We ran r2SCAN on Lu₃BiSb₂ in P-3m1, no. 164 and found that its modulus of elasticity in shear is 43 GPa and its Young modulus is 105 GPa.
When WSi₁₂As₆ in P-1, no. 2 is calculated with r2SCAN, the modulus of elasticity in shear is 25 GPa and the Young modulus is 67 GPa.
We ran r2SCAN on Li₂CuSi₂ in I4₁/amd, no. 141 and found that its modulus of elasticity in shear is 29 GPa and its Young modulus is 76 GPa.
We ran r2SCAN on Ba₃NiC₆ in P6₃/m, no. 176 and found that its modulus of elasticity in shear is 19 GPa and its Young modulus is 51 GPa.
When Li₂Ba₃Zr(PO₄)₄ in P-3, no. 147 is calculated with r2SCAN, the modulus of elasticity in shear is 32 GPa and the Young modulus is 80 GPa.
When CsZn₂P₂ in I4/mmm, no. 139 is calculated with r2SCAN, the modulus of elasticity in shear is 22 GPa and the Young modulus is 54 GPa.
When YbBe₂P₂ in P-3m1, no. 164 is calculated with r2SCAN+rVV10, the modulus of elasticity in shear is 65 GPa and the Young modulus is 158 GPa.
When Pb₄MgSeS₄ in I4/m, no. 87 is calculated with r2SCAN, the modulus of elasticity in shear is 25 GPa and the Young modulus is 64 GPa.
When HfSnO₄ in Pmn2₁, no. 31 is calculated with r2SCAN, the modulus of elasticity in shear is 103 GPa and the Young modulus is 268 GPa.
When TiAl₇ in P4/nmm, no. 129 is calculated with r2SCAN, the modulus of elasticity in shear is 52 GPa and the Young modulus is 134 GPa.
When HgScTe in P4/nmm is calculated with r2SCAN, the modulus of elasticity in shear is 20 GPa and the Young modulus is 54 GPa.
When TlLuO2 in R-3m is calculated with r2SCAN, the modulus of elasticity in shear is 44 GPa and the Young modulus is 116 GPa.
We ran r2SCAN on Pt₃Tl₂Se₂ in R-3m, no. 166 and found that its modulus of elasticity in shear is 13.2 GPa and its Young modulus is 35 GPa.
When Hg₈Mo₃O₁₃ in P2/c, no. 13 is calculated with r2SCAN+rVV10, the modulus of elasticity in shear is 20 GPa and the Young modulus is 52 GPa.
When SnV₃O₈ in P1, no. 1 is calculated with r2SCAN+U, the modulus of elasticity in shear is 99 GPa and the Young modulus is 257 GPa.
We ran r2SCAN on Sc3Hf2WOs6 in P-3m1 and found that its modulus of elasticity in shear is 122 GPa and its Young modulus is 311 GPa.
When Nb₂VO₄ in P1, no. 1 is calculated with r2SCAN+U, the modulus of elasticity in shear is 77 GPa and the Young modulus is 198 GPa.
We ran r2SCAN on Au₃Ge₂Si₃P₆ in I-43m, no. 217 and found that its modulus of elasticity in shear is 47 GPa.
When RbCu₂VTe₄ in Ama2, no. 40 is calculated with r2SCAN, the modulus of elasticity in shear is 8 GPa and the Young modulus is 21 GPa.
When Fe₂TaGa in Fm-3m, no. 225 is calculated with r2SCAN, the modulus of elasticity in shear is 99 GPa and the Young modulus is 246 GPa.
When Ni₂ScIn₂SnO₈ in C2/m, no. 12 is calculated with r2SCAN, the modulus of elasticity in shear is 42 GPa and the Young modulus is 115 GPa.
We ran PBEsol on ordered Hf₀.₅Ti₀.₅N in I4₁/amd, no. 141 and found that its modulus of elasticity in shear is 178 GPa and its Young modulus is 441 GPa.
When T2 phase W₅SiB₂ is calculated with r2SCAN, the modulus of elasticity in shear is 164 GPa and the Young modulus is 421 GPa.
We ran r2SCAN+U on AlVO4 in P3121 and found that its modulus of elasticity in shear is 17 GPa and its Young modulus is 36 GPa.
When Zr₃Ti₂NbO in Fd-3m, no. 227 is calculated with r2SCAN, the modulus of elasticity in shear is 52 GPa and the Young modulus is 139 GPa.
When ScZr₃MoTc₇ in P3m1, no. 156 is calculated with r2SCAN, the modulus of elasticity in shear is 33 GPa and the Young modulus is 93 GPa.
When Li3Ti2V3FeCo4Ge5 in Imm2 is calculated with r2SCAN+rVV10, the modulus of elasticity in shear is 104 GPa and the Young modulus is 261 GPa.
When CaF2-type CoSi₂ is calculated with r2SCAN, the modulus of elasticity in shear is 80 GPa and the Young modulus is 211 GPa. Experiment gives it a Young's modulus of 160 GPa.
We ran r2SCAN on ordered Sr₀.₂₅Ca₀.₇₅Si₂ in P-3m1, no. 164 and found that its modulus of elasticity in shear is 39 GPa and its Young modulus is 97 GPa.
We ran r2SCAN on Li₂Y₆N₇ in R-3m, no. 166 and found that its modulus of elasticity in shear is 94 GPa and its Young modulus is 233 GPa.
When Ba2AgBi in Fm-3m is calculated with r2SCAN, the modulus of elasticity in shear is 17 GPa and the Young modulus is 43 GPa.
When Cr₂C in Pnnm, no. 58 is calculated with r2SCAN, the modulus of elasticity in shear is 107 GPa and the Young modulus is 250 GPa.